Simulation summary

zinc fluoride in Fm3̄m, No. 225 | HSE06@PBE | computed smallest direct gap: 6.445 eV; vs observed: ZnF2 (P42/mnm): band gap = 7.0 eV
ordered Mg₀.₅Zn₀.₅O in R3̄m, No. 166, biaxially strained by +2% in the (0001) plane | DFT (PBE) | mean electron mass: 0.25 m_e